r²SCAN gives NbRuPt (Cmcm, #63) an unscreened plasma frequency of 4.80 eV, a r.m.s. Fermi speed of 3.92 ×10⁵ m/s, a product of resistivity and mean free path of 9.84 ×10⁻¹⁶ Ω m², a lowest plasma frequency ω$_{p}$ of 3.97 eV, a largest intraband plasma frequency of 5.51 eV and a ρ$_{0λ}$ along the best axis of 7.77 ×10⁻¹⁶ Ω m². HSE gives Ba3AlBi3 (Cmce) a calculated energy band gap of 0.76 eV.